DFT results

Q: What does PET-OMAD-S (machine-learned potential) give for Al2PAs (space group P213) (remark: without LO-TO splitting)?
A: The highest-frequency Γ mode without LO–TO splitting is 412 cm^-1.

Task: estimate the r2SCAN meta-GGA result for SbMnO3 (space group P63/mmc).
Answer: magnetic moment 0.80 μB per atom

Q: What does HSE06 hybrid DFT give for AlInCu2O4 (space group P-3m1) (lattice fixed to that of Cu2GaAlO4)?
A: The theoretical band gap Eg is 2.17 eV.

Q: What does DFT-LDA give for SnCuO2 (space group P4mm) (under 2 GPa pressure)?
A: The average volume per atom is 13.4 A^3/atom.